First-principles data

(010)-oriented B2Co2Nb surface (space group Cmc21), 19.0-Å-thick slab by PBEsol => surface energy σ 3.47 J/m2
(10-10)-oriented GaOSc3 surface (space group P63/mmc), 21.0-Å-thick slab by SevenNet-l3i5 (machine-learned potential) => surface energy σ 1.09 J/m2
(010)-oriented ordered Ta0.5Nb0.5Co surface (space group P21/m), 5.9-Å-thick slab by r²SCAN => surface energy σ 2.80 J/m2
CoNi2Ga6 (space group P-3m1), (10-10) surface, 3.5 Å film by r²SCAN => surface energy σ 1.47 J/m2
(010)-oriented Ag3Al2Zn3 surface (space group C2/m), 9.1-Å-thick slab by PBEsol => surface energy σ 0.86 J/m2
KBiTe2 (space group R-3m), (10-10) surface, 7.8 Å film by revTPSS (remark: doubtful: it includes the strain energy of another functional's geometry) => surface energy σ 0.35 J/m2
HfZrSn (space group P-62m), (10-10) surface, 6.7 Å film by PBEsol => surface energy σ 2.00 J/m2
(001)-oriented Co4Ge6Sr surface (space group I-42m), 12.8-Å-thick slab by HSE06 (remark: doubtful: it includes the strain energy of another functional's geometry) => surface energy σ 1.24 J/m2
HfPd4In3 (space group I4/mmm), (100) surface, 6.9 Å film by r²SCAN => surface energy σ 1.11 J/m2
(100)-oriented CaFeSn3 surface (space group I4mm), 9.4-Å-thick slab by SCAN+rVV10 (remark: doubtful: it includes the strain energy of another functional's geometry) => surface energy σ 0.77 J/m2
(100)-oriented AlAu4Ti3 surface (space group I4/mmm), 4.4-Å-thick slab by PBEsol+SOC => surface energy σ 1.54 J/m2
(010)-oriented Au3KSn3 surface (space group Pmmn), 11.5-Å-thick slab by TM (remark: doubtful: it includes the strain energy of another functional's geometry) => surface energy σ 0.73 J/m2